## I4/m Nb5Se4 (100)/I-42d CuInS2 (101) interface
r2SCAN+rVV10 with HSE06 band edges results
remark: this method failed a lab check: a barrier's change between two metals on one substrate
Schottky barrier to the conduction band: 0.54 eV
Schottky barrier to the valence band: 0.65 eV

## GeO2 (0001) (quartz type)/NiAl (110) interface
r2SCAN+rVV10 with HSE06 band edges results
Schottky barrier to the conduction band: 0.50 eV

## monolayer MoS2–a-Mg0.9Al0.1O1.05 interface
r2SCAN with hybrid band edges results
remark: a learned potential made the glass; this method failed its lab check
electron barrier height: 2.899 eV
hole barrier height: 0.736 eV

## monolayer MoSSe (S side down) in contact with VSe2
r2SCAN+rVV10 with HSE06 band edges results
remark: this method failed a lab check: a barrier's change between two contacts, against spectra
Schottky barrier to the conduction band: 0.767 eV
Schottky barrier to the valence band: 1.18 eV

## Ca deposited on 4H-SiC (000-1)
r2SCAN with HSE06 band edges results
remark: this method failed its lab check
Schottky barrier to the conduction band: 2.49 eV
Schottky barrier to the valence band: 0.64 eV

## P-421c Pd4S (100)/R-3m KErS2 (10-14) interface
r2SCAN+rVV10 with HSE06 band edges results
remark: this method failed a lab check: a barrier's change between two metals on one substrate; 4f levels left out
Schottky barrier to the conduction band: 1.42 eV
Schottky barrier to the valence band: 1.78 eV

## Fm-3m NbN(100) on P42/nmc Zn3P2(001)
r2SCAN+rVV10 with HSE06 band edges results
remark: this method failed a lab check: a barrier's change between two metals on one substrate
Schottky barrier to the conduction band: 0.79 eV
Schottky barrier to the valence band: 0.38 eV

## I41/amd Sn (110)/P42/mbc SeO2 (100) interface
r2SCAN+rVV10 with HSE06 band edges results
remark: this method failed a lab check: a barrier's change between two metals on one substrate
Schottky barrier to the conduction band: 1.84 eV
Schottky barrier to the valence band: 3.18 eV

## monolayer GaS in contact with Zr (0001)
r2SCAN+rVV10 with HSE06 band edges results
remark: the sheet didn't stay whole; this method failed a lab check: a barrier's change between two contacts, against spectra
Schottky barrier to the conduction band: 1.517 eV
Schottky barrier to the valence band: 1.757 eV

## Fm-3m PaAs (100)/Cmc21 SrBi2Ta2O9 (100) interface
r2SCAN+rVV10 with HSE06 band edges results
remark: this method failed a lab check: a barrier's change between two metals on one substrate
Schottky barrier to the conduction band: 0.29 eV
Schottky barrier to the valence band: 3.44 eV

## 4H-SiC–a-Ge0.8Si0.2O2 interface
r2SCAN with hybrid band edges results
remark: a learned potential made the glass; this method failed a lab check: barrier for electrons
electron barrier height: 0.602 eV

## B-type pentoxide-type Nb2O5 (100)/Pt3Sn (111) interface
r2SCAN+rVV10 with HSE06 band edges results
Schottky barrier to the conduction band: 0.53 eV

## I4/m Ti5Te4(110) on P-3m1 Ge2Sb2Te5(0001)
r2SCAN+rVV10 with HSE06 band edges results
remark: this method failed a lab check: a barrier's change between two metals on one substrate
Schottky barrier to the conduction band: -0.14 eV
Schottky barrier to the valence band: 0.47 eV

## HfGe deposited on AlGaSb2 (001)
r2SCAN with HSE06 band edges results
remark: this method failed its lab check
Schottky barrier to the conduction band: 0.36 eV
Schottky barrier to the valence band: 0.48 eV

## ScRh on c-BN(001)
r2SCAN with HSE06 band edges results
remark: this method failed its lab check
Schottky barrier to the conduction band: 3.23 eV
Schottky barrier to the valence band: 2.56 eV

## Pd3Sn deposited on ZnSe (001)
r2SCAN with HSE06 band edges results
remark: this method failed its lab check
Schottky barrier to the conduction band: 1.14 eV
Schottky barrier to the valence band: 1.15 eV